Computed values

crystal & symmetry & case & functional & average nearest-neighbour interatomic distance [Å] & slab thickness between the outermost nuclei [Å] & closest atom–atom distance [Å] \\
\hline
hexagonal AlAu₂Mg & P6₃/mmc, no. 194 & (101̄0) surface, film 3.8 angstroms in thickness & PBE & 2.688 & 2.638 & 2.669 \\
Rh & Fm-3m & (311) surface, 17.1 Å film & PBEsol & 2.635 & 15.72 & 2.588 \\
RhCo & P63/mmc & (10-10) surface, 4.5 Å film & PBEsol & 2.440 & 3.456 & 2.362 \\
monteponite (CdO) & - & (001) surface, film 9.4 angstroms in thickness & PBEsol & 2.344 & 7.062 & 2.337 \\